{"compound": "Sb", "space_group": "P4/mmm, no. 123", "method": "PBEsol", "mass per unit volume [g/cm3]": 7.036, "nearest-neighbor distance averaged over all atoms [angstrom]": 3.047, "unit cell dimension a [angstrom]": 3.071, "unit-cell edge length c [angstrom]": 3.047, "average distance from the Sb site to its 6 nearest neighbors [angstrom]": 3.063, "expt.": "Sb (antimony, A7 (arsenic type), R-3m): density 6.7 g/cm³"}
{"compound": "Sn5C4O", "space_group": "R-3m", "method": "r2SCAN", "mass per unit volume [g/cm3]": 7.813, "nearest-neighbor distance averaged over all atoms [angstrom]": 2.336, "unit cell dimension a [angstrom]": 3.412, "unit-cell edge length c [angstrom]": 41.59, "average distance from the Sn site to its 6 nearest neighbors [angstrom]": 2.413}
{"compound": "Pb5Sn3 intermetallic", "space_group": "P4/mmm, no. 123", "method": "r2SCAN", "mass per unit volume [g/cm3]": 9.694, "nearest-neighbor distance averaged over all atoms [angstrom]": 3.433, "unit cell dimension a [angstrom]": 3.495, "unit-cell edge length c [angstrom]": 19.52, "average distance from the Pb site to its 12 nearest neighbors [angstrom]": 3.496}
{"compound": "ScAgZnAl", "space_group": "F-43m", "method": "r2SCAN", "mass per unit volume [g/cm3]": 6.025, "nearest-neighbor distance averaged over all atoms [angstrom]": 2.800, "unit cell dimension a [angstrom]": 6.466, "average distance from the Ag site to its 8 nearest neighbors [angstrom]": 2.800}
{"compound": "Fe3In2B2 (iron indium boride)", "space_group": "Cmmm, no. 65", "method": "PBEsol", "mass per unit volume [g/cm3]": 8.475, "nearest-neighbor distance averaged over all atoms [angstrom]": 2.230, "unit cell dimension a [angstrom]": 2.919, "length of lattice vector b [angstrom]": 19.68, "unit-cell edge length c [angstrom]": 2.857, "average distance from the In site to its 14 nearest neighbors [angstrom]": 2.880}
{"compound": "Ba4HgPb2 intermetallic", "space_group": "R-3m, no. 166", "method": "r2SCAN", "mass per unit volume [g/cm3]": 6.336, "nearest-neighbor distance averaged over all atoms [angstrom]": 3.643, "unit cell dimension a [angstrom]": 5.999, "unit-cell edge length c [angstrom]": 29.38, "mean first-shell distance ⟨R⟩ for the Ba site [angstrom]": 3.666}
{"compound": "ZnSnGePAs", "space_group": "P1, no. 1", "method": "r2SCAN", "mass per unit volume [g/cm3]": 5.484, "nearest-neighbor distance averaged over all atoms [angstrom]": 2.453, "unit cell dimension a [angstrom]": 3.950, "length of lattice vector b [angstrom]": 4.811, "unit-cell edge length c [angstrom]": 6.256, "average distance from the Zn site to its 4 nearest neighbors [angstrom]": 2.531}
{"compound": "Ca2MgAg4Cd3 intermetallic", "space_group": "P-4m2, no. 115", "method": "r2SCAN", "mass per unit volume [g/cm3]": 6.243, "nearest-neighbor distance averaged over all atoms [angstrom]": 2.860, "unit cell dimension a [angstrom]": 4.278, "unit-cell edge length c [angstrom]": 12.69, "mean first-shell distance ⟨R⟩ for the Cd site [angstrom]": 2.790}
{"compound": "HfZr3Pb2As2", "space_group": "P-3m1", "system": "P-3m1 order with 0% unlike pairs", "method": "r2SCAN", "mass per unit volume [g/cm3]": 9.269, "nearest-neighbor distance averaged over all atoms [angstrom]": 2.758, "unit cell dimension a [angstrom]": 3.843, "unit-cell edge length c [angstrom]": 28.48}
{"compound": "Fe3IrSi4", "space_group": "R3", "method": "PBEsol", "mass per unit volume [g/cm3]": 8.584, "nearest-neighbor distance averaged over all atoms [angstrom]": 2.290, "unit cell dimension a [angstrom]": 6.358, "unit-cell edge length c [angstrom]": 7.825, "average distance from the Ir site to its 13 nearest neighbors [angstrom]": 2.599}
{"compound": "ZrNbInC (zirconium niobium indium carbide)", "space_group": "P-3m1, no. 164", "method": "r2SCAN", "mass per unit volume [g/cm3]": 7.568, "nearest-neighbor distance averaged over all atoms [angstrom]": 2.447, "unit cell dimension a [angstrom]": 3.274, "unit-cell edge length c [angstrom]": 14.70, "average distance from the Zr site to its 3 nearest neighbors [angstrom]": 2.274}
{"compound": "Ta3NbRu3Co", "space_group": "Amm2", "method": "r2SCAN", "mass per unit volume [g/cm3]": 13.44, "nearest-neighbor distance averaged over all atoms [angstrom]": 2.610, "unit cell dimension a [angstrom]": 3.074, "length of lattice vector b [angstrom]": 8.777, "unit-cell edge length c [angstrom]": 9.137, "mean first-shell distance ⟨R⟩ for the Ta site [angstrom]": 2.843}